1. aqueous reduction reaction [Sn(C6H4O2)(OH)4]²⁻ + 2 H⁺ + 2 e⁻ ⟶ [Sn(C6H4O2)(OH)2]²⁻ + 2 H2O, ligand, in any protonation state: catecholate: ωB97M-V/C-PCM//B3LYP-D4 with no outer waters (remark: the same calculation in ωB97M-V/SMD missed its lab check) standard reduction potential on the SHE scale -0.16 V
2. amorphous HfO2 with 6.7 F per nm², C atom (bonded to 2 O) of intact adsorbed CO2, coverage 0.84 per nm²: r2SCAN ΔSCF on r2SCAN+rVV10 geometries (remark: not checked against measurements; one small patch, and a learned potential made the glass; the surface is metastable, as it has a lower form; a bond of the surface opens) C 1s initial-state shift vs. C bound to 2 O in CO2(g) 1.44 eV
3. Hf (hafnium) (space group P6_3/mmc), Fe_i diffusion: r²SCAN local magnetic moment on Fe in the transition state 0 μB, relaxation volume at the saddle point 13.7 Å³, minimum Fe-Hf distance at the transition state 2.19 Å
4. interstitial H in amorphous In-Sn-Zn oxide (In:Sn:Zn = 1:1:1), mean over sites, Fermi level at the conduction band minimum, against ½H2: r²SCAN (remark: a learned potential made the glass; not checked against measurements) energy required to form the defect in charge state +1 -1.17 eV, E_form at charge -1 (only hydride sites included at charge -1) 1.58 eV
5. low-k OSG hydrolysis in water with H3PO4 assisting (cluster Si(CH3)(OH)2-OH, Si-O bond broken), extra explicit waters: 3, etchant: 1 M, mechanism: associative: ωB97M-V/SMD//B3LYP-D4 (remark: this method missed its lab check) reactant complex (RC) electronic energy relative to infinitely separated reactants -50.1 kJ/mol, electronic energy ΔE of transition state 1 (2 hydrogen transfers and Si–O bond formation) referenced to the free reactants 14.5 kJ/mol, ΔE_el(separated reactants → intermediate adduct) 4.8 kJ/mol, electronic energy of the second transition state (Si–O bond breaking with 2 hydrogen transfers) with respect to the isolated reactants 17.5 kJ/mol, electronic energy of the exit-channel complex relative to the separated-reactant asymptote -43.8 kJ/mol
6. gas-phase oxidative addition Rh(EtCp) + H2S → RhH(EtCp)(SH): ωB97X-D3(BJ) Rh Hirshfeld charge (first reactant) 0.23 e, R_S–H (reacting bond in reactant 2) 1.34 Å, Mayer bond order of the reacting S-H bond in the second reactant 0.99, Hirshfeld partial charge on the S atom of the second reactant -0.13 e
7. bare rutile TiO2(110), ordered monolayer of the thiol C11H25NS (R-SH → RS* + H*, R = 11-aminoundecyl, H* on a surface anion), 3.49 molecules per nm², 2 per cell: BEEF-vdW on rev-vdW-DF2 geometries (remark: this kind of calculation missed its lab check; sensitive to the slab's thickness; such changes were mostly too negative; protons moved, so the layer isn't quite the equation's product) change in work function after coating, taken as the vacuum-level step with band bending neglected -1.27 eV
8. wurtzite aluminum nitride (space group P6_3mc), (Ga_Al–Hf_Al) defect complex, global-minimum configuration found for each charge state: DD-r2SCAN (remark: not checked against measurements) defect relaxation volume for q = 0 11.4 Å³, formation energy sensitivity to equibiaxial tensile strain in the (001) plane for the defect with charge 0, ∂E_form/∂ε -245 meV/%, strain sensitivity of the defect formation energy under [100] uniaxial tensile stress, signed minimum over orientations (q = 0) -92 meV/%, dE_f/dε for uniaxial stress ∥ [100] (ε > 0 in tension, q = 0, max. over orientations) -78 meV/%
9. Cl-terminated Si(100)-(2×1), one Cl per dimer atom, etch step (*Si)2(*SiCl)SiCl + Cl(g) → (*Si)2SiCl2 + *SiCl• (Cl• breaking the Si-Si dimer bond; biaxially strained by -2%), cell area 1.14 nm²: HSE06-D3(BJ)//r2SCAN+rVV10 (remark: not checked against measurements; without the halogen atom's spin-orbit coupling) energy of adsorption before the reaction step (negative if bound) -0.23 eV, ΔE_rxn (separated reactants → product) -1.37 eV
10. HfZrO4 (space group Cmmm), In on Hf's site: DD-RSH-CAM (remark: this charge state isn't settled) off-center distance of the In dopant, charge state +1 0.21 Å
11. (001)-oriented polar orthorhombic Hf0.5Zr0.5O2 (space group Pca2_1) between short-circuited titanium-terminated TiN(111) electrodes, thickness 8 cation planes, ordered alloy, rock-salt TiN strained to the film's in-plane lattice, abrupt single-domain, P relative to the cubic fluorite reference, Ru in place of the metal of the top interface's first electrode plane, P oriented away from the top interface: r2SCAN+rVV10 (remark: the same calculation in HSE06 missed its lab check; the film became distorted at an interface) n-type SBH (polarization away from the interface) 1.34 eV, φ_Bn at the interface where P points from the film into the electrode 0.37 eV, Schottky barrier for holes Φ_Bp (P away from the contact) 3.23 eV, hole injection barrier at the electrode to which the polarization points 4.20 eV
12. RuSi (ruthenium monosilicide) (space group Pm-3m), point defect Ta_Ru: r²SCAN QTAIM atomic charge q(Ta) 0.72 e, local magnetic moment on Ta 0 μB, V_rel 5.3 Å³, minimum Ta-Si distance 2.55 Å, minimum Ta-Ru distance 3.00 Å
13. the reaction Al(acac)(CH3)* → Al(acac)* + CH3* on Pt(111), acac: acetylacetonate: rev-vdW-DF2 (remark: this method puts whole depositions too far uphill) surface reaction energy ΔE, each adsorbate in its own cell -0.32 eV
14. loss of the Cp ligand from surface-bound AlCpCl2, with AlCl2 and Cp both left adsorbed, on Al/Co-terminated CoAl(110): RPBE//rev-vdW-DF2 (remark: an adsorbate's ring lies on the surface, and has nearly left its metal; may include the slab's own magnetism) forward activation barrier from the adsorbed reactant 0.42 eV
15. Ru (ruthenium) (space group P6_3/mmc), interstitial H paired with F sitting off-centre in the Ru vacancy, periodic simulation cell of 96 sites: r²SCAN F–H distance in the lowest-energy configuration found 2.23 Å
16. polar o-HfO2 with 12.5% of the cations replaced by Al and 3.12% of the O sites left vacant as compensation, biaxially strained (-2%) (111) film, single Hf28Al4O62 SQS, coherent polarization reversal by exchange of the polar and nonpolar spacer layers: r²SCAN (remark: the same calculation in r2SCAN+rVV10 missed its lab check; a more distorted form of the stress-free polar phase is lower; probably an upper bound; real films switch at far lower fields) intrinsic coercive field from max. dE/dP along the path, forward switching 5.7 MV/cm, backward-switching intrinsic E_c, from the steepest gradient of the energy–polarization path 9.1 MV/cm